the reaction Ni(acac)2* + H* → Ni(acac)* + Hacac* on Al-terminated Ni2Al3(10-11) (Hacac: acetylacetone (enol), acac: acetylacetonate) was studied in RPBE//rev-vdW-DF2 (remark: a much lower path may exist; only an estimate, as no saddle converged), where its activation barrier with respect to the separately adsorbed reactants equals 3.10 eV.

the reaction of adsorbed MoF₅ with adsorbed SiI₃ to adsorbed MoF₄ and adsorbed SiFI₃ on Mo/Si-terminated tetragonal MoSi₂(110) was studied in rev-vdW-DF2 (remark: this method missed its lab check; only an estimate, as no saddle converged; further bonds break past the saddle), where its activation barrier with respect to the separately adsorbed reactants equals 0.83 eV.